V8Sn, (101) slab, about 12 Å thick ({310} on the underlying cubic axes), with Ge for the outermost Sn by PBEsol → vacuum work function 3.71 eV
LaYAsSb in R3m, No. 160, (11-20) surface, 8.6 Å film by PBEsol → vacuum work function 3.71 eV
Sc2Fe3Cu in P63/mmc, (10-10) surface, 4.2 Å film by HSE06 → vacuum work function 3.05 eV
ZrNb3C2N2 in P4/mmm, No. 123, (110) surface, 6.7 Å film by r2SCAN → vacuum work function 3.12 eV
Au3In5Sb in Imm2, No. 44, (010) surface, 13.9 Å film by PBEsol → vacuum work function 4.28 eV
V3Rh7 in C2/m, (100) surface, 13.3 Å film by r2SCAN+rVV10 → vacuum work function 4.35 eV
Ti2ZnAl in P4/mmm, No. 123, (110) surface, 3.9 Å film by r2SCAN → vacuum work function 3.80 eV
Nb4VMn5 in P4/mmm, (110) surface, 8.5 Å film by r2SCAN+rVV10 (remark: doubtful) → vacuum work function 4.52 eV
ZrCoPt2 in I4/mmm, No. 139, (100) surface, 3.9 Å film by PBEsol → vacuum work function 4.39 eV
Mn2B in Fddd, (010) surface, 3.5 Å film by r2SCAN → vacuum work function 3.75 eV
CaCu2Al, (11-20) slab, about 10 Å thick, with Sn for the outermost Al by vdW-DF-cx → vacuum work function 3.79 eV
TiRh2Al in I4/mmm, No. 139, (100) surface, 8.2 Å film by mBEEF → vacuum work function 4.51 eV
Ti4Ir3, (10-10) film, about 13 Å thick by HSE06 → vacuum work function 3.72 eV
Ca2In2Bi3 in C2/m, No. 12, (110) surface, 8.7 Å film by optB88-vdW → vacuum work function 3.88 eV
In2GaTe2Se in I4mm, No. 107, (100) surface, 4.2 Å film by HISS (remark: doubtful) → vacuum work function 5.13 eV
Y2Al in Pnma, No. 62, (001) surface, 18.7 Å film by r2SCAN → vacuum work function 3.38 eV